Hf<sub>3</sub>NiSi<sub>3</sub> in C2/m, Zn<sub>Ni</sub> center, 1 in 6
functional: PBEsol
ΔE<sub>sub</sub>: 1.5 eV

LaSbO4 in I41/a, (001) surface, 5.8 Å film
functional: PBEsol
conduction band minimum below the vacuum level: 4.2 eV

CsAcSSe in R3m
functional: PBEsol
C<sub>33</sub>: 54.71 GPa
C<sub>44</sub>: 11.25 GPa
Poisson's ratio from the Hill-averaged bulk and shear moduli: 0.295
longitudinal acoustic velocity (polycrystalline average): 3.095 km s⁻¹
transverse wave speed c<sub>T</sub> in a polycrystalline solid: 1.669 km s⁻¹
Debye temperature from elastic constants: 168.6 K

NiAs-type scandium monotelluride in P6<sub>3</sub>/mmc, Pb<sub>Sc</sub> center, 1 in 24
functional: r2SCAN
ΔE<sub>sub</sub>: 2.8 eV

Cs<sub>2</sub>PbTe<sub>2</sub> in C2/c, In<sub>Pb</sub> center, 1 in 6
functional: LAK
total spin moment m<sub>s</sub> of the cell: 1 Bohr magnetons
largest local magnetic moment (spin contribution): 0.184 Bohr magnetons

TaIrRhCo in P-1
functional: BEEF-vdW
theoretical energy band gap: 0.0 eV

NiAs-type titanium monosulphide(11-20) slab, 4.8 Å film
functional: mBEEF
remark: doubtful: it includes the strain energy of another functional's geometry
surface formation energy: 1.0 J m⁻²

Ti<sub>3</sub>Pd<sub>5</sub> in P4/mmm, In<sub>Ti</sub> center (next to 9 Pd and 5 Ti), 16.7% In
functional: r2SCAN
N(E) within ~0.4 eV of E<sub>F</sub>: 0.623 states/eV per atom

monoclinic NaSbS2 in C2/c, (001) surface, 8.5 Å film
functional: r2SCAN
E<sub>vac</sub> − E<sub>VBM</sub>: 4.9 eV

WMoSSe<sub>3</sub>, neutral V<sub>Se</sub> center (site 1 of 3) in a sheet, 36-atom cell
functional: r2SCAN
theoretical largest energy gap near the Fermi level: 1.111 eV
theoretical energy gap between occupied and unoccupied states: 1.111 eV

Mg2Au3Bi in P4/mmm, (110) surface, 7.1 Å film
functional: r2SCAN+SOC
remark: doubtful
N(E) within ~0.2 eV of E<sub>F</sub>: 0.382 states/eV per atom

Sr<sub>2</sub>Au<sub>4</sub>AlSn<sub>3</sub> in P-4m2, neutral V<sub>Au</sub> center (site 2 of 3), 30-atom cell, from the pure elements
functional: r2SCAN+SOC
remark: doubtful: it includes the strain energy of another functional's geometry
E<sub>form</sub>: 0.9 eV

Ba<sub>3</sub>Al<sub>2</sub>O<sub>6</sub> in I4/mmm
functional: r2SCAN
cell volume per atom: 15 Å3/atom

Ag4Al3 in R3m
functional: HSE06
theoretical energy band gap: 0.0 eV

Pd<sub>7</sub>AlGe<sub>2</sub>(100) slab in I4/mmm, 8.0 Å film
functional: optPBE-vdW
N(E) within ~0.2 eV of E<sub>F</sub>: 0.384 states/eV per atom

Cs<sub>2</sub>NaAsBr<sub>6</sub> in Fm-3m, neutral H<sub>i</sub> center, 30-atom cell, from the pure elements
functional: PET-OMat-S (machine-learned potential)
E<sub>form</sub>: 1.2 eV